{"compound": "bare monoclinic HfO2(-111)", "system": "band of the antisymmetric N-C stretch of CH3 bonded to N (mixed with the rock of CH3 bonded to N; one mode per cell) at the reacting site after the step SiMe3(NMe2) → SiMe3* + NMe2*, 1.3 nm² cell", "method": "DFT-PBEsol", "remark": "such values missed their lab check in r2SCAN+rVV10; the product may have lower forms", "harmonic wavenumber [cm-1]": 1009}
{"compound": "hexagonal La2O3", "space_group": "#164", "system": "Zr_La-Hf_La, charge 0, on the O site with 4 La at 2.37 to 2.45 Å, atom: Hf with 6 O at 2.08 to 2.17 Å, part of the defect", "method": "HSE06 ΔSCF on r2SCAN geometries", "remark": "such values missed their lab check, which had only other elements; the frozen core may make Hf's shifts 10 to 20% too large", "core-level Hf 4f binding-energy shift (relative to Hf on La's site at charge +1) [eV]": -0.45}